Calculated properties

Calculations on a (10-10)-oriented surface of Cs2ScCoBr6 (P-3m1, trigonal) (film thickness 6.6 Å) with DFT-LDA yield a largest spin moment on one atom of 1.966 μB.